We ran PBEsol on HSE06 geometries on vanadium substituting for Si neighboring a C self-interstitial in 4H-carborundum in P6₃mc (4H polytype, charge +1, spin 1, on the quasi-cubic site of Si, about C3v symmetry, nucleus: C with 3 Si at 1.85 to 1.86 Å and 1 V at 1.97 Å, 1.97 Å from the atom with the most spin, mean of 3 alike) (remark: the ground state is unsure) and found that its carbon-13 contact hyperfine coupling is 0.53 MHz, its anisotropic ¹³C HFC A_aniso (A∥ = A_iso + 2A_aniso) is 3.87 MHz and its net spin within the atom's Voronoi cell is 0.087 electrons.

We ran hybrid DFT (HSE06) on Pt on C's site in C in Fd-3m (charge +1, spin 1/2, about C3v symmetry, nucleus: C with 3 C at 1.49 to 1.52 Å and 1 Pt at 1.86 Å, 3.12 Å from the atom with the most spin, mean of 3 alike) and found that its carbon-13 contact hyperfine coupling is 2.15 MHz, its anisotropic ¹³C HFC A_aniso (A∥ = A_iso + 2A_aniso) is 4.21 MHz, its net spin within the atom's Voronoi cell is 0.038 electrons, its Ns↑ − Ns↓ in the atom's PAW sphere is 0.001 electrons and its spin-up minus spin-down p occupation in the atom's PAW sphere is 0.017 electrons.